Within AM05, RuScCa₂O₆ (space group C2/m) is found to have an electronic DOS in a window of about ±0.2 eV centered on the Fermi energy of 0.239 states/eV per atom, a DOS spin polarization near E_F of 41.54 % and a largest local spin magnetic moment μ_spin of 1.840 μ_B. Sn2CrTe6 (space group C2/m) was studied in vdW-DF, where its electronic DOS in a window of about ±0.2 eV centered on the Fermi energy equals 0.596 states/eV per atom, its DOS spin polarization near E_F equals 3.73 % and its largest local spin magnetic moment μ_spin equals 2.966 μ_B. rhombohedral Bi (space group R3̄m) was studied in r2SCAN+D3(BJ), where its electronic DOS in a window of about ±0.2 eV centered on the Fermi energy equals 0.071 states/eV per atom. Within r2SCAN+rVV10, Cr₄W₄Ta (space group I4/mmm) (at 6 GPa) is found to have an electronic DOS in a window of about ±0.2 eV centered on the Fermi energy of 0.491 states/eV per atom. Within AM05, In₂Nb₃Ta₃ (space group I4mm) is found to have an electronic DOS in a window of about ±0.2 eV centered on the Fermi energy of 0.594 states/eV per atom. Within sX-LDA, Zr₂HfSTe₅ (space group Cm) (+1% biaxial strain in the (001) plane) is found to have an electronic DOS in a window of about ±0.2 eV centered on the Fermi energy of 0.149 states/eV per atom. rutile VO2 (space group P42/mnm) (+3% uniaxial strain along [110]) was studied in BEEF-vdW, where its electronic DOS in a window of about ±0.2 eV centered on the Fermi energy equals 0.528 states/eV per atom, its DOS spin polarization near E_F equals 98.02 % and its largest local spin magnetic moment μ_spin equals 1.111 μ_B. Rh₅V₄Nb (space group P4/mmm) was studied in LDA, where its electronic DOS in a window of about ±0.2 eV centered on the Fermi energy equals 1.087 states/eV per atom.